{"formula": "Cu₅NbO₄", "sg": "#1", "xc": "DFT (r2SCAN)", "mass per unit volume [g/cm^3]": 6.16, "energy above the convex hull of competing phases [meV/atom]": 80, "cohesion energy [eV atom⁻¹]": 4.89, "DOS at EF [per eV per atom]": 0.02}
{"formula": "BiPtIr2O6", "sg": "Cmmm", "xc": "DFT (r2SCAN)", "mass per unit volume [g/cm^3]": 12.06, "energy above the convex hull of competing phases [meV/atom]": 81, "cohesion energy [eV atom⁻¹]": 4.80, "DOS at EF [per eV per atom]": 0.41}
{"formula": "TiSbS₃", "sg": "#62", "case": "no spin", "xc": "optB86b-vdW", "mass per unit volume [g/cm^3]": 4.28, "DOS at EF [per eV per atom]": 0.597}
{"formula": "Mg₂FeCoGe₂", "sg": "#115", "xc": "DFT (r2SCAN)", "mass per unit volume [g/cm^3]": 5.37, "energy above the convex hull of competing phases [meV/atom]": 86, "cohesion energy [eV atom⁻¹]": 3.59, "DOS at EF [per eV per atom]": 0.36}
{"formula": "Mn₂HfAl", "sg": "#225", "xc": "DFT (r2SCAN)", "mass per unit volume [g/cm^3]": 8.43, "energy above the convex hull of competing phases [meV/atom]": 107, "cohesion energy [eV atom⁻¹]": 4.30, "DOS at EF [per eV per atom]": 0.80}
{"formula": "Mn₂VO₄", "sg": "#8", "xc": "r2SCAN+U", "mass per unit volume [g/cm^3]": 4.76}
{"formula": "Sn4Si", "sg": "P41", "xc": "DFT (r2SCAN)", "mass per unit volume [g/cm^3]": 5.28, "energy above the convex hull of competing phases [meV/atom]": 75, "cohesion energy [eV atom⁻¹]": 3.47, "DOS at EF [per eV per atom]": 0.00}
{"formula": "Ta₃N₂", "sg": "#150", "xc": "DFT (r2SCAN)", "mass per unit volume [g/cm^3]": 15.42, "energy above the convex hull of competing phases [meV/atom]": 60, "cohesion energy [eV atom⁻¹]": 7.79, "DOS at EF [per eV per atom]": 0.27}
{"formula": "ZrSnW₂N₆", "sg": "#123", "xc": "r2SCAN+rVV10", "mass per unit volume [g/cm^3]": 7.82, "energy above the convex hull of competing phases [meV/atom]": 279, "cohesion energy [eV atom⁻¹]": 5.98, "DOS at EF [per eV per atom]": 0.05}
{"formula": "Cu₂Mg₃O₅", "sg": "#12", "xc": "r2SCAN+U", "mass per unit volume [g/cm^3]": 4.83, "energy above the convex hull of competing phases [meV/atom]": 30}
{"formula": "RuIr₂O₇", "sg": "#18", "xc": "r2SCAN+rVV10", "mass per unit volume [g/cm^3]": 9.50, "energy above the convex hull of competing phases [meV/atom]": 34, "cohesion energy [eV atom⁻¹]": 5.13, "DOS at EF [per eV per atom]": 0.44}
{"formula": "PbNiF₆", "sg": "#225", "xc": "DFT (r2SCAN)", "mass per unit volume [g/cm^3]": 4.77, "cohesion energy [eV atom⁻¹]": 3.71}
{"formula": "Sr₈Ni₄O₁₅", "sg": "#115", "xc": "DFT (r2SCAN)", "mass per unit volume [g/cm^3]": 5.48, "energy above the convex hull of competing phases [meV/atom]": 33, "cohesion energy [eV atom⁻¹]": 5.06, "DOS at EF [per eV per atom]": 0.05}
{"formula": "Ba₂Zn₃Se₅", "sg": "#139", "xc": "DFT (r2SCAN)", "mass per unit volume [g/cm^3]": 4.59, "energy above the convex hull of competing phases [meV/atom]": 338, "cohesion energy [eV atom⁻¹]": 3.24, "DOS at EF [per eV per atom]": 0.38}
{"formula": "Ba₂Ni₃", "sg": "#164", "xc": "DFT (r2SCAN)", "mass per unit volume [g/cm^3]": 5.38, "cohesion energy [eV atom⁻¹]": 3.62, "DOS at EF [per eV per atom]": 0.74}
{"formula": "SnC (tin monocarbide)", "sg": "#164", "xc": "r2SCAN+rVV10", "mass per unit volume [g/cm^3]": 4.68, "energy above the convex hull of competing phases [meV/atom]": 52, "cohesion energy [eV atom⁻¹]": 5.54, "DOS at EF [per eV per atom]": 0.06}
{"formula": "MgB₂C₂", "sg": "#58", "xc": "r2SCAN+rVV10", "mass per unit volume [g/cm^3]": 2.54, "energy above the convex hull of competing phases [meV/atom]": -113, "cohesion energy [eV atom⁻¹]": 6.19}
{"formula": "Ni₂Se₃", "sg": "#59", "xc": "r2SCAN+rVV10", "mass per unit volume [g/cm^3]": 5.70, "cohesion energy [eV atom⁻¹]": 3.83}
{"formula": "TeO (tellurium(II) oxide)", "sg": "#4", "xc": "r2SCAN+rVV10", "mass per unit volume [g/cm^3]": 5.45, "energy above the convex hull of competing phases [meV/atom]": 73, "cohesion energy [eV atom⁻¹]": 3.44, "experiment": "TeO (amorphous): density = 5.68 g/cm³"}
{"formula": "Hf₂Nb₂C₃", "sg": "#12", "xc": "DFT (r2SCAN)", "mass per unit volume [g/cm^3]": 10.24, "energy above the convex hull of competing phases [meV/atom]": 20, "DOS at EF [per eV per atom]": 0.30}
{"formula": "Bi₂S₅", "sg": "#5", "xc": "r2SCAN+rVV10", "mass per unit volume [g/cm^3]": 5.49, "energy above the convex hull of competing phases [meV/atom]": 107, "cohesion energy [eV atom⁻¹]": 3.14}
{"formula": "BiMoSbSe5", "sg": "P1", "xc": "r2SCAN+rVV10", "mass per unit volume [g/cm^3]": 6.26, "energy above the convex hull of competing phases [meV/atom]": 46, "cohesion energy [eV atom⁻¹]": 3.57}
{"formula": "SrCoSb2S5", "sg": "Cmcm", "xc": "DFT (r2SCAN)", "mass per unit volume [g/cm^3]": 3.98, "cohesion energy [eV atom⁻¹]": 3.69}
{"formula": "Au₂SbI", "sg": "#2", "xc": "r2SCAN+rVV10", "mass per unit volume [g/cm^3]": 9.94, "energy above the convex hull of competing phases [meV/atom]": 60, "cohesion energy [eV atom⁻¹]": 3.05, "DOS at EF [per eV per atom]": 0.24}
{"formula": "MnSc₂HfSe₆", "sg": "#148", "xc": "r2SCAN+rVV10", "mass per unit volume [g/cm^3]": 5.62, "energy above the convex hull of competing phases [meV/atom]": 11, "cohesion energy [eV atom⁻¹]": 5.11}
{"formula": "Zn₃Mo₂N₄", "sg": "#157", "xc": "DFT (r2SCAN)", "mass per unit volume [g/cm^3]": 6.97, "energy above the convex hull of competing phases [meV/atom]": 187, "cohesion energy [eV atom⁻¹]": 4.07}
{"formula": "MoAu₃P₂", "sg": "#123", "xc": "r2SCAN+rVV10", "mass per unit volume [g/cm^3]": 13.17, "energy above the convex hull of competing phases [meV/atom]": 296, "cohesion energy [eV atom⁻¹]": 4.08, "DOS at EF [per eV per atom]": 0.37}
{"formula": "LuNiGa₂S₅", "sg": "#156", "xc": "rev-vdW-DF2", "mass per unit volume [g/cm^3]": 4.80, "energy above the convex hull of competing phases [meV/atom]": 51, "DOS at EF [per eV per atom]": 0.21}
{"formula": "Nb4V2Si5", "sg": "Ibam", "xc": "DFT (r2SCAN)", "mass per unit volume [g/cm^3]": 6.35, "energy above the convex hull of competing phases [meV/atom]": -15, "cohesion energy [eV atom⁻¹]": 5.99, "DOS at EF [per eV per atom]": 0.56}
{"formula": "SiO₂ (silicon(IV) oxide)", "sg": "#12", "case": "no spin", "xc": "r2SCAN+rVV10", "mass per unit volume [g/cm^3]": 2.42, "cohesion energy [eV atom⁻¹]": 6.52, "experiment": "SiO2 (amorphous, fused quartz glass): density = 2.2 g/cm³ (293 K); SiO2 (phase not stated): cohesive energy = 445.8 kcal/mol (atomization enthalpy of polymeric solid)"}
{"formula": "WRe₃C₄", "sg": "#187", "xc": "DFT (r2SCAN)", "mass per unit volume [g/cm^3]": 16.29, "cohesion energy [eV atom⁻¹]": 7.55, "DOS at EF [per eV per atom]": 0.371}
{"formula": "YCo₃Al₂", "sg": "#191", "xc": "DFT-PBEsol", "mass per unit volume [g/cm^3]": 6.19, "DOS at EF [per eV per atom]": 0.86}